{"compound": "Ru3Rh", "space_group": "No. 194", "method": "DFT (PBEsol)", "formation energy per atom [eV per atom]": 0.07}
{"compound": "YCuTeS", "space_group": "P3m1", "method": "r2SCAN+rVV10", "atomic volume [Å^3/atom]": 24.2}